First-principles data

Ta$_4$Pb$_4$SeS$_7$ (space group Cm, no. 8) was studied in MACE-MPA-0 (machine-learned potential), where its ω$_{max}$(Γ) of the simulation cell equals 365.0 cm⁻¹ and its TaPbSe$_2$–TaPbS$_2$ mixing energy (P63/mmc endmembers as reference) equals 1.924 meV atom⁻¹.

Within rVV10, a sheet of DySI (space group Pmmn) (2 layers) (remark: not the ground state) is found to have a thickness between the outermost atoms of 15.73 angstrom and a mean interlayer distance of 9.021 angstrom.

Within r2SCAN meta-GGA, Pt3BSi8P6 (space group P1) (middle pair) is found to have an a-axis lattice constant of 8.342 angstrom, a unit-cell parameter b of 9.120 angstrom, a c of 9.485 angstrom and a shortest B–B distance of 3.324 angstrom.

Within PBEsol+DMFT, a (10$\bar{1}$0)-oriented surface of Ti$_6$CoSe$_2$ (space group P$\bar{6}$2m, no. 189) (11.9 Å thin film) is found to have a maximum PM-phase persistent d-shell moment of 0.657 μ_B, a maximum equal-time d-shell moment of 1.755 μ_B and a quasiparticle mass enhancement of 1.446.

Within PBEsol+D3(BJ), Te$_{\mathrm{Se}}^{0}$ (site 1 of 5) in InGa$_7$Te$_3$Se$_5$ (space group P3m1, no. 156) (simulation box of 48 atoms) is found to have a theoretical HOMO-LUMO energy gap ΔE$_{HL}$ of 0.176 eV and a theoretical widest gap in the density of states around E$_F$ of 0.287 eV.

Ba$_2$LaRuS$_6$ (space group Fm$\bar{3}$m, no. 225) was studied in r2SCAN+D3(BJ)-ATM (remark: not the ground state), where its N(E) within ~0.4 eV of E$_F$ equals 0.453 states/eV per atom, its spin polarisation of the electronic states near the Fermi level equals -64.50 % and its maximum site-projected spin moment equals 1.556 μ_B.

The (001) surface of CoPt (space group P4/nmm) (7.2 Å film) was studied in DFT-LDA, where its E$_{vac}$ − E$_F$ equals 5.63 eV.

CoCuAl$_5$ (space group R3m, no. 160) was studied in MACE-MPA-0 (machine-learned potential), where its formation enthalpy equals -0.13 eV atom⁻¹.

Within DFT-LDA, the (101) surface of NbSn2 (space group I4/mcm) (4.3 Å film) (remark: doubtful: it includes the strain energy of another functional's geometry) is found to have a surface energy per unit area of 1.16 J/m2.

A (110)-oriented surface of Ru$_2$RhAl$_3$ (space group P4/mmm, no. 123) (6.3 Å thin film) was studied in WC, where its N(E) within ~0.2 eV of E$_F$ equals 0.803 states/eV per atom.

A (101)-oriented surface of Ir$_4$Cu (space group I4/m, no. 87) (9.6 Å thin film) was studied in HSEsol, where its E$_{vac}$ − E$_F$ equals 4.92 eV.

Fe$_{\mathrm{Mo}}$ in La$_2$MoO$_5$ (space group I4/m, no. 87) (1 of 4 replaced) was studied in HISS (remark: doubtful), where its theoretical widest gap in the density of states around E$_F$ equals 1.093 eV.